With r2SCAN with HSE06 band edges, we obtain for La on Sr's site in Sr2TaN3 (Cmc21) (in the growth that favours it most) (remark: further charges may be stable) a formation energy in the +1 charge state with the Fermi level at the valence band maximum of -2.32 eV.